Computed values

Q: What does HSE06 give for WSe3 [P-421m, tetragonal] (+1.6% (001) biaxial strain)?
A: The calculated lowest direct bandgap is 1.080 eV.

Q: What does vdW-DF-C09 give for Sr2SnZrO6 [Amm2, orthorhombic]?
A: The calculated lowest direct bandgap is 2.501 eV.

Q: What does HSE06 give for NaBiHf2O6 [R3, rhombohedral]?
A: The calculated lowest direct bandgap is 4.498 eV.

Task: estimate the HSE06@PBE result for inverse spinel Mg2SnO4 [Imma, orthorhombic] (+3% shear deformation between [010] and [001]).
Answer: calculated lowest direct bandgap 4.146 eV

Q: What does HSE06@PBE give for CsCl [F-43m, cubic]?
A: The calculated lowest direct bandgap is 5.965 eV.
Measurements on CsCl (Pm-3m) find a band gap of 8.2 eV.

Q: What does HSE06@PBE give for HfZrS4 [P21/m, monoclinic]?
A: The calculated lowest direct bandgap is 1.928 eV.

Q: What does GW (G0W0@PBE) give for tetragonal BaTiO3 [P4mm] (+1.8% shear strain between [110] and [001]) (remark: doubtful: the cells may differ in a second way, such as a distortion that only some of them made, so their differences needn't come from the stated change)?
A: The calculated lowest direct bandgap is 4.141 eV.
Experiment gives unstrained BaTiO3 (P4mm) a smallest direct gap of 3.05 eV (298 K, optical absorption).

Q: What does LDA give for Pb7S4Se3 [R3m, rhombohedral]?
A: The calculated lowest direct bandgap is 0.219 eV.

Q: What does HSE06 give for zinc-blende CdTe [F-43m] (-1.2% uniaxial strain along [111])?
A: The calculated lowest direct bandgap is 1.257 eV.
When unstrained CdTe (F-43m) is measured, the band gap is 1.47 eV (300 K).

Q: What does PBEsol give for HfSiC2 [Cm, monoclinic] (+2.25% shear deformation between [010] and [100])?
A: The calculated lowest direct bandgap is 0.742 eV.

Task: estimate the PBE+D3(BJ) result for trigonal Te ([1-100] axis strained uniaxially by +2%) (remark: doubtful: the gap is so narrow that the bands may be crossed or inverted).
Answer: calculated lowest direct bandgap 0.070 eV
Experimentally, unstrained Te (P3121) has a band gap of 0.33 eV (298 K).

Task: estimate the PBE result for GeSi9 [Imm2, orthorhombic] (+2.25% shear deformation between [100] and [001]).
Answer: calculated lowest direct bandgap 0.774 eV

Task: estimate the HSE06@PBE result for TeO3 [R-3c] (at 10 GPa).
Answer: calculated lowest direct bandgap 2.929 eV

Task: estimate the HSE06@PBE result for GaIn2BN4 [Cm, monoclinic] (P = 2 GPa).
Answer: calculated lowest direct bandgap 1.342 eV

Task: estimate the GW (G0W0@PBE) result for KGeI3 [R3m].
Answer: calculated lowest direct bandgap 1.650 eV

Task: estimate the r²SCANh result for cuprite (Cu2O).
Answer: calculated lowest direct bandgap 1.683 eV
Experimentally, it has a band gap of 2.2 eV (direct).